Computed values

formula & space group & case & functional & remark & result \\
\hline
tetragonal BaO$_{3}$Ti & P4mm & La dopant on a Ti site (La$_{\mathrm{Ti}}$) & r²SCAN with HSE06 band edges + a polaron self-interaction correction & the perfect host is probably unstable at 0 K; this method missed its lab check on levels & zero-phonon line for electron capture in charge state 0 2.90 eV; Franck–Condon shift for electron capture at charge 0 1.09 eV; average phonon energy for electron capture in charge state 0 56 meV; lower bound on the Huang–Rhys factor S for electron capture in charge state 0 19.5; classical electron capture barrier ΔE$_{b}$ (initial charge 0) 0.75 eV; emission FWHM at room temperature for electron capture in charge state 0 0.65 eV \\
CuAu-ordered GaAlAs$_{2}$ & - & substitutional Bi impurity at the Al site, atomically ordered alloy & DD-RSH-CAM & - & E$_{ZPL}$ (hole capture, initial charge 0) 1.05 eV; reorganization energy for hole capture by the q = 0 defect 0.14 eV; avg. phonon energy (h⁺ capture at q = 0) 29 meV; lower bound on the electron–phonon coupling strength (Huang–Rhys S) for hole capture at defect charge 0 4.9; classical hole capture barrier (q = 0) 1.46 eV; E$_{em}$ (radiative h⁺ capture, initial charge 0) 0.91 eV \\
2H-MoS2 & P63/mmc & interstitial Ru & DFT-HSE06 & a lower state may be missing; this method missed its lab check on levels & E$_{ZPL}$ (hole capture, initial charge -1) 0.87 eV; reorganization energy for hole capture by the q = -1 defect 0.11 eV; avg. phonon energy (h⁺ capture at q = -1) 43 meV; lower bound on the electron–phonon coupling strength (Huang–Rhys S) for hole capture at defect charge -1 2.4; classical hole capture barrier (q = -1) 1.38 eV; E$_{em}$ (radiative h⁺ capture, initial charge -1) 0.76 eV \\
corundum-type Ga$_{2}$O$_{3}$ & - & W interstitial (W$_{\mathrm{i}}$) & DFT-HSE06 & a lower state may be missing; an unsure finite-size correction; this method missed its lab check on levels & zero-phonon line for electron capture in charge state +6 2.53 eV; Franck–Condon shift for electron capture at charge +6 0.98 eV; average phonon energy for electron capture in charge state +6 90 meV; lower bound on the Huang–Rhys factor S for electron capture in charge state +6 10.9; classical electron capture barrier ΔE$_{b}$ (initial charge +6) 0.61 eV; PL peak position for radiative electron capture by the +6 charge state 1.55 eV \\
tungstenite (S$_{2}$W) & P6$_{3}$/mmc & Sn dopant on a S site (Sn$_{\mathrm{S}}$) & r²SCAN+rVV10 with HSE06 band edges & - & zero-phonon line for electron capture in charge state 0 0.91 eV; Franck–Condon shift for electron capture at charge 0 0.16 eV; average phonon energy for electron capture in charge state 0 21 meV; lower bound on the Huang–Rhys factor S for electron capture in charge state 0 7.4; classical electron capture barrier ΔE$_{b}$ (initial charge 0) 0.91 eV; emission FWHM at room temperature for electron capture in charge state 0 0.22 eV \\
β-MoSi$_{2}$ & - & I dopant on a Si site (I$_{\mathrm{Si}}$) & DFT-HSE06 & an unsure finite-size correction; a charge may not be stable; this method missed its lab check on levels & E$_{ZPL}$ (hole capture, initial charge +2) 0.30 eV; reorganization energy for hole capture by the q = +2 defect 0.11 eV; E$_{em}$ (radiative h⁺ capture, initial charge +2) 0.19 eV; luminescence band width at room temperature for capture of a hole by the defect with charge +2 0.18 eV \\
zircon-type HfO$_{4}$Si & - & Sb dopant on a Si site (Sb$_{\mathrm{Si}}$) & r²SCAN with HSE06 band edges & a charge may not be stable; this method missed its lab check on levels & E$_{ZPL}$ (hole capture, initial charge 0) 3.76 eV; reorganization energy for hole capture by the q = 0 defect 1.57 eV; avg. phonon energy (h⁺ capture at q = 0) 54 meV; lower bound on the electron–phonon coupling strength (Huang–Rhys S) for hole capture at defect charge 0 29.1; classical hole capture barrier (q = 0) 0.75 eV; luminescence band width at room temperature for capture of a hole by the defect with charge 0 0.78 eV \\
cubic BN & - & Sb dopant on a B site (Sb$_{\mathrm{B}}$) & r²SCAN with HSE06 band edges & an unsure finite-size correction & E$_{ZPL}$ (hole capture, initial charge +1) 3.94 eV; reorganization energy for hole capture by the q = +1 defect 0.98 eV; avg. phonon energy (h⁺ capture at q = +1) 109 meV; lower bound on the electron–phonon coupling strength (Huang–Rhys S) for hole capture at defect charge +1 9.0; classical hole capture barrier (q = +1) 2.23 eV; luminescence band width at room temperature for capture of a hole by the defect with charge +1 0.78 eV \\
ferroelectric LiNbO$_{3}$ & R3c & Y dopant on a Li site (Y$_{\mathrm{Li}}$) & DFT-HSE06 & - & E$_{ZPL}$ (hole capture, initial charge +1) 4.54 eV; reorganization energy for hole capture by the q = +1 defect 0.51 eV; avg. phonon energy (h⁺ capture at q = +1) 56 meV; lower bound on the electron–phonon coupling strength (Huang–Rhys S) for hole capture at defect charge +1 9.1; classical hole capture barrier (q = +1) 7.97 eV; E$_{em}$ (radiative h⁺ capture, initial charge +1) 4.03 eV \\
wurtzite OZn & P6$_{3}$mc & Mo dopant on a Zn site (Mo$_{\mathrm{Zn}}$) & r²SCAN with HSE06 band edges & an unsure finite-size correction & E$_{ZPL}$ (hole capture, initial charge +2) 1.31 eV; reorganization energy for hole capture by the q = +2 defect 1.10 eV; avg. phonon energy (h⁺ capture at q = +2) 65 meV; classical hole capture barrier (q = +2) 0.01 eV \\
diamond-cubic Ge & - & substitutional Ba impurity (Ba$_{\mathrm{Ge}}$) & DD-RSH-CAM & an unsure finite-size correction; not converged with the cell's size; a charge may not be stable; this method missed its lab check on levels & zero-phonon line for electron capture in charge state 0 0.43 eV \\
AsIn$_{4}$P$_{3}$ & P$\bar{4}$3m & W interstitial (W$_{\mathrm{i}}$), alloy with ordered site occupancies & DFT-HSE06 & a lower state may be missing; this method missed its lab check on levels & E$_{ZPL}$ (hole capture, initial charge +1) 0.76 eV; reorganization energy for hole capture by the q = +1 defect 0.25 eV; avg. phonon energy (h⁺ capture at q = +1) 28 meV; lower bound on the electron–phonon coupling strength (Huang–Rhys S) for hole capture at defect charge +1 8.9; classical hole capture barrier (q = +1) 0.26 eV; E$_{em}$ (radiative h⁺ capture, initial charge +1) 0.51 eV \\
c-BP & - & Mo dopant on a B site (Mo$_{\mathrm{B}}$) & r²SCAN with HSE06 band edges & - & zero-phonon line for electron capture in charge state +1 1.12 eV; Franck–Condon shift for electron capture at charge +1 0.13 eV; average phonon energy for electron capture in charge state +1 66 meV; lower bound on the Huang–Rhys factor S for electron capture in charge state +1 2.0; classical electron capture barrier ΔE$_{b}$ (initial charge +1) 1.83 eV; emission FWHM at room temperature for electron capture in charge state +1 0.24 eV \\
monoclinic O$_{2}$Zr & - & W dopant on a Zr site (W$_{\mathrm{Zr}}$) & DFT-HSE06 & - & E$_{ZPL}$ (hole capture, initial charge +1) 2.97 eV; reorganization energy for hole capture by the q = +1 defect 0.89 eV; avg. phonon energy (h⁺ capture at q = +1) 80 meV; lower bound on the electron–phonon coupling strength (Huang–Rhys S) for hole capture at defect charge +1 11.1; classical hole capture barrier (q = +1) 1.21 eV; E$_{em}$ (radiative h⁺ capture, initial charge +1) 2.08 eV \\
4H-CSi & - & Ge dopant on a C site (Ge$_{\mathrm{C}}$), 2b site, CN = 4 (Si), d$_{avg}$ = 1.88 Å & DD-RSH-CAM & - & zero-phonon line for electron capture in charge state +1 2.77 eV; Franck–Condon shift for electron capture at charge +1 0.36 eV; average phonon energy for electron capture in charge state +1 85 meV; lower bound on the Huang–Rhys factor S for electron capture in charge state +1 4.3; classical electron capture barrier ΔE$_{b}$ (initial charge +1) 4.00 eV; PL peak position for radiative electron capture by the +1 charge state 2.41 eV \\
zinc-blende CdS & F$\bar{4}$3m & Fe dopant on a Cd site (Fe$_{\mathrm{Cd}}$) & r²SCAN with HSE06 band edges & this method missed its lab check on levels & E$_{ZPL}$ (hole capture, initial charge 0) 1.19 eV; reorganization energy for hole capture by the q = 0 defect 0.28 eV; avg. phonon energy (h⁺ capture at q = 0) 33 meV; lower bound on the electron–phonon coupling strength (Huang–Rhys S) for hole capture at defect charge 0 8.4; classical hole capture barrier (q = 0) 0.73 eV; luminescence band width at room temperature for capture of a hole by the defect with charge 0 0.30 eV \\
2H-MoSe$_{2}$ & - & In dopant on a Mo site (In$_{\mathrm{Mo}}$) & DFT-HSE06 & not checked against measurements & zero-phonon line for electron capture in charge state 0 0.89 eV; Franck–Condon shift for electron capture at charge 0 0.04 eV; PL peak position for radiative electron capture by the 0 charge state 0.86 eV; emission FWHM at room temperature for electron capture in charge state 0 0.10 eV \\
FeSi-type RuSi & - & Fe interstitial (Fe$_{\mathrm{i}}$) & DD-RSH-CAM & an unsure finite-size correction; a lower state may be missing; a charge may not be stable; this method missed its lab check on levels & E$_{ZPL}$ (hole capture, initial charge -1) 0.32 eV; reorganization energy for hole capture by the q = -1 defect 0.08 eV; E$_{em}$ (radiative h⁺ capture, initial charge -1) 0.23 eV; luminescence band width at room temperature for capture of a hole by the defect with charge -1 0.15 eV \\
GaInO$_{4}$Zn & R3m & Rh dopant on a Zn site (Rh$_{\mathrm{Zn}}$) & DD-RSH-CAM & - & zero-phonon line for electron capture in charge state +2 2.56 eV; Franck–Condon shift for electron capture at charge +2 1.30 eV; average phonon energy for electron capture in charge state +2 76 meV; lower bound on the Huang–Rhys factor S for electron capture in charge state +2 17.1; classical electron capture barrier ΔE$_{b}$ (initial charge +2) 0.30 eV; PL peak position for radiative electron capture by the +2 charge state 1.26 eV \\
wurtzite AlN & P6$_{3}$mc & Cd dopant on an Al site (Cd$_{\mathrm{Al}}$) & DD-RSH-CAM & this method missed its lab check on levels & zero-phonon line for electron capture in charge state 0 4.81 eV; Franck–Condon shift for electron capture at charge 0 0.75 eV; average phonon energy for electron capture in charge state 0 76 meV; lower bound on the Huang–Rhys factor S for electron capture in charge state 0 9.8; classical electron capture barrier ΔE$_{b}$ (initial charge 0) 5.54 eV; PL peak position for radiative electron capture by the 0 charge state 4.06 eV \\
YAG (Al$_{5}$O$_{12}$Y$_{3}$) & Ia$\bar{3}$d & As dopant on an Al site (As$_{\mathrm{Al}}$), Wyckoff 16a site, 6-fold coordinated by O, mean neighbour distance 1.92 Å & r²SCAN with HSE06 band edges & - & E$_{ZPL}$ (hole capture, initial charge 0) 3.21 eV; reorganization energy for hole capture by the q = 0 defect 1.34 eV; avg. phonon energy (h⁺ capture at q = 0) 66 meV; lower bound on the electron–phonon coupling strength (Huang–Rhys S) for hole capture at defect charge 0 20.1; classical hole capture barrier (q = 0) 0.66 eV; luminescence band width at room temperature for capture of a hole by the defect with charge 0 0.76 eV \\
B1 MgO & - & Ni dopant on a Mg site (Ni$_{\mathrm{Mg}}$) & DFT-HSE06 & this method missed its lab check on levels & E$_{ZPL}$ (hole capture, initial charge -1) 5.49 eV; reorganization energy for hole capture by the q = -1 defect 1.38 eV; avg. phonon energy (h⁺ capture at q = -1) 72 meV; lower bound on the electron–phonon coupling strength (Huang–Rhys S) for hole capture at defect charge -1 19.1; classical hole capture barrier (q = -1) 3.05 eV; E$_{em}$ (radiative h⁺ capture, initial charge -1) 4.11 eV \\
ZrSiO4 & I41/amd & Er on Zr's site & r²SCAN with HSE06 band edges + a polaron self-interaction correction & this method missed its lab check on levels & zero-phonon line for electron capture in charge state 0 5.62 eV; Franck–Condon shift for electron capture at charge 0 1.06 eV; average phonon energy for electron capture in charge state 0 75 meV; lower bound on the Huang–Rhys factor S for electron capture in charge state 0 14.3; classical electron capture barrier ΔE$_{b}$ (initial charge 0) 4.88 eV; emission FWHM at room temperature for electron capture in charge state 0 0.70 eV \\
sapphire (Al$_{2}$O$_{3}$) & - & Co dopant on an Al site (Co$_{\mathrm{Al}}$) & r²SCAN with HSE06 band edges & this method missed its lab check on levels & zero-phonon line for electron capture in charge state +1 6.50 eV; Franck–Condon shift for electron capture at charge +1 0.88 eV; average phonon energy for electron capture in charge state +1 90 meV; lower bound on the Huang–Rhys factor S for electron capture in charge state +1 9.8; classical electron capture barrier ΔE$_{b}$ (initial charge +1) 8.98 eV; emission FWHM at room temperature for electron capture in charge state +1 0.68 eV \\